First-principles data

HSE03 run on (010) As₄BGa₂In surface (Cm), d_slab = 7.8 Å finished: EA = 4.01 eV